First-principles data

## W3Te4S2 (P1, No. 1)
rev-vdW-DF2 results
remark: doubtful
electron effective mass m*: 0.76 m_0

## CsScSSe (R3m, No. 160)
PBEsol results
electron effective mass m*: 0.58 m_0

## KGaGeSeS3 (P1)
r²SCAN results
electron effective mass m*: 0.60 m_0

## Ba2SiF8 (C2/m)
SCAN+rVV10 results
electron effective mass m*: 0.58 m_0

## Au2ZnSiTe4 (I-4, No. 82)
HSE06 results
electron effective mass m*: 0.06 m_0

## Zn2Cd4Te5Se (Cm, No. 8)
GLLB-SC results
electron effective mass m*: 0.09 m_0

## NaInTiF6 (P312)
HSE06 results
remark: doubtful
electron effective mass m*: 5.49 m_0

## NaLiZrF6 (sodium lithium zirconium fluoride) (P312, No. 149)
r²SCAN+D3(BJ) results
remark: doubtful
electron effective mass m*: 5.84 m_0

## Ba2HgS2Br2 (C2/m, No. 12)
r²SCAN results
electron effective mass m*: 0.55 m_0

## BaZnS2O8 (R-3)
r²SCAN+D4 results
electron effective mass m*: 0.53 m_0

## Cs2SeCl4Br2 (I4/mmm)
HSE06 results
electron effective mass m*: 0.63 m_0

## ordered Mg0.5Zn0.5Se0.5Te0.5 (Cc, No. 9)
AK13 results
electron effective mass m*: 0.31 m_0

## CsKRbBiF6 (R3, No. 146)
PBEsol results
electron effective mass m*: 1.80 m_0

## Cd2SnSSe2 (P3m1, No. 156)
r²SCAN results
electron effective mass m*: 0.67 m_0

## ordered GeI0.75Br1.25 (Cm, No. 8)
rVV10 results
electron effective mass m*: 0.33 m_0

## Cu2MgGeTe4 (I-42m, No. 121)
r²SCAN results
remark: doubtful
electron effective mass m*: 0.29 m_0